[PBEsol ΔSCF on r2SCAN+rVV10 geometries] bare Rh(111), surface Rh atom (bonded to H and 9 Rh, and to C of the adsorbate; level with the adsorbate-free surface's top heavy atom) beside intact adsorbed Ta(NMe2)5, coverage 1.01 per nm² (remark: its lab check passed, but had no case like this; at best metastable, as a reacted form is lower): binding energy of the Rh 3d5/2 photoemission line (zero at the Fermi level, calibrated using one measured line) = 306.91 eV, ΔBE(Rh 3d5/2) vs. the substrate peak = -0.31 eV